DFT results

RPBE//r2SCAN+rVV10 gives the reaction Ga(C2H5)3(g) + NH2* → NH(Ga(C2H5)2)* + C2H6(g) (exchange with a surface group; the two bonds swap partners) at a surface Al atom on H-terminated AlN(0001) apart from the reaction site (0.75 ML H coverage, H on an adjacent Al, 1.00 nm² surface cell) (remark: not checked against measurements; a higher saddle may lie on the way; a lower path may exist; the saddle covers only a later part of the step; the saddle may be that of another motion; the surface rearranged as it relaxed) an activation barrier (from an intermediate) of 1.25 eV, a transition-state energy (relative to the separated reactants) of 0.29 eV and an overall barrier (largest rise from any state to a later one, desorption included) of 1.25 eV.
ωB97X-D3(BJ) predicts that gaseous LaH(tBu)2 (name: bis(tert-butyl)hydridolanthanum) has a La-H distance (center to ligand) of 2.185 Å, a La-C distance (center to ligand) of 2.461 Å, a C-La-C angle of 117 degrees, a smallest C-La-H angle of 115 degrees and a largest C-La-H angle of 120 degrees.
DFT-r2SCAN predicts that titanium interstitial in amorphous Ni60Nb40 (geometry-optimized from the largest cavities, site average) (remark: this method missed its lab check; a learned potential made the glass; single hops understate the barrier to diffusion) has a barrier of the easiest single hop of 1.32 eV.
DFT-r2SCAN gives an O atom (bonded to 2 In and 2 Ga; 3.37 Å from the defect) at an O vacancy holding two H (charge 0; as two H on metals; the missing O was bonded to 2 In and 2 Zn; nearest metals In at 2.0 Å, Zn at 2.0 Å, Zn at 2.2 Å, In at 2.7 Å and Ga at 3.3 Å) in a-InGaZnO4 cooled at a rate of 3 × 10¹² K/s (remark: such values missed their lab check; a learned potential made the glass) a quadrupole coupling C_Q of ¹⁷O of -1.95 MHz and a field-gradient asymmetry η of 0.48.
ωB97X-D3(BJ) gives the gas-phase reaction Hf(CH3O)(MeCp)2(CH3) + HOSiH2OSiH2OH → Hf(OSiH2OSiH2OH)(CH3O)(MeCp)(CH3) + MeCpH (second reactant: a molecular model of a pair of neighbouring silanols; surface modeled: silica; MeCpH: 1-methylcyclopentadiene) (remark: the new group bends back onto the metal, which a surface may not allow) a H-O distance (new bond in the first product) of 0.98 Å and a H-O Mayer bond order (new bond in the first product) of 0.85.
DFT-HSE06 predicts that the (As_Si–Cl_C) defect complex in 4H-SiC (4H polytype, charge +1, spin 1/2, on the hexagonal site of C and the hexagonal site of Si, about Cs symmetry, nucleus: Si with 4 C at 1.89 to 1.90 Å, 2.65 Å from the atom with the most spin) (remark: the isotropic part lacks core polarization) has a principal ²⁹Si hyperfine value (smallest in size) of 1.46 MHz, a principal ²⁹Si hyperfine value (middle in size) of 1.49 MHz and a principal ²⁹Si hyperfine value (largest in size) of -2.79 MHz.
DFT-HSE06 gives an Al vacancy near the interface of a Si3N4 layer on the polar faces of Al0.25Ga0.75N (5.8 Å from interface 1 toward the Al0.25Ga0.75N bulk, metal-polar (0001) Al0.25Ga0.75N/Si3N4 boundary, bonds to 4 N) (remark: one site in one model; the defect moves or rebonds away from this site; this method missed its lab check) a vertical level above valence band of Al0.25Ga0.75N (charge +4 to +3) of 0.80 eV, a relaxation energy after the vertical transition (charge +4 to +3) of 0.71 eV and a mass-weighted displacement ΔQ between the charge states (+4/+3) of 1.9 amu^½ Å.
rev-vdW-DF2 predicts that the band of the Si-O stretch of OH bonded to Si (mixed with the bend of OH bonded to Si; motion of the slab's own bonds; 5 modes per cell) at the reacting site before the step O-H* + Si(nPr)Cl3 → O-SiCl3* + C3H8 on α-cristobalite SiO2(101) with a single-silanol density of 4.9 nm⁻² (1.6 nm² surface cell) (remark: such values missed their lab check in r2SCAN+rVV10) has a harmonic wavenumber (intensity-weighted mean) of 894 cm-1.
DFT-r2SCAN gives an O atom (bonded to 2 In and 2 Zn; 2.54 Å from the defect) at interstitial H (charge +1; as a hydroxyl; nearest metals Zn at 2.4 Å, Zn at 2.5 Å, Zn at 2.5 Å, In at 2.6 Å and In at 2.7 Å) in amorphous multicomponent oxide with In, Ga and Zn cations in a mole ratio of 5:1:3 (remark: not checked against measurements; a learned potential made the glass; the structure isn't a minimum in HSE06; includes a lasting rearrangement of the glass; without the cell's charged background, about 0.2 eV higher per unit of positive charge; with the core hole its sign may differ) an initial-state O 1s binding-energy shift (relative to its element's mean in the defect-free film) of 0.09 eV and an initial-state O 1s binding-energy shift (relative to the same atom without the defect) of -0.04 eV.
LAK on r2SCAN geometries predicts that an O atom (bonded to 3 In; to 3 In and 1 Zn without the defect; 2.33 Å from the defect) at an O vacancy (charge +2; the missing O was bonded to 4 In; nearest metals In at 1.7 Å, In at 2.5 Å, In at 2.7 Å, In at 2.7 Å and Zn at 3.5 Å) in a-InZnO (In:Zn = 1:1) (remark: such values missed their lab check; a learned potential made the glass; the structure isn't a minimum in HSE06) has a quadrupole coupling C_Q of ¹⁷O of 5.34 MHz.
DD-RSH-CAM gives the Sc_Ge defect in alpha-quartz GeO2 (remark: less sure for a partly filled d or f shell; the host's gap may be too wide; this method missed its lab check) a transition level above valence band (0/-1) of 3.55 eV and a transition level below conduction band (0/-1) of 4.83 eV.
ωB97M-V//ωB97X-D3(BJ) gives gas-phase CO elimination from Co(CF3)(CO)4⁻ yielding Co(CF3)(CO)3⁻ (remark: not checked against measurements; the double hybrid and the other functionals disagree) a dissociation energy at 0 K of 0.16 eV.